Task: estimate the r²SCAN result for Zr₃Cu₄Ge₄ (Immm, no. 71).
Answer: formation energy per atom -0.52 eV/atom

Q: What does r²SCAN give for PbMo₆Se₈ Chevrel phase?
A: The formation energy per atom is -0.61 eV/atom.

Q: What does r²SCAN give for NbVNi (Amm2, no. 38)?
A: The formation energy per atom is -0.18 eV/atom.

Q: What does GGA-PBEsol give for Ti₂ZnIn (P4/mmm, no. 123)?
A: The formation energy per atom is -0.21 eV/atom.